Calculated properties

We ran r2SCAN+D3(BJ) on trigonal Ga4TeSe2S in P3m1 and found that its orientationally averaged effective hole mass (harmonic average) is 0.275 m0. When Ag2HgSiSTe3 in Cm is calculated with GGA-PBEsol, the orientationally averaged effective hole mass (harmonic average) is 0.144 m0. We ran r2SCAN+D4 on tetragonal RbMg4Sb3 in P4/mmm (under uniaxial strain of -1% in the [001] direction) and found that its orientationally averaged effective hole mass (harmonic average) is 0.549 m0, its strain energy is 0.334 meV atom⁻¹ and its tension-positive uniaxial stress is -0.349 GPa. When rhombohedral AlZn2SbO6 in R3 (in the unit cell of ScZn2SbO6) is calculated with TASK, the orientationally averaged effective hole mass (harmonic average) is 2.534 m0.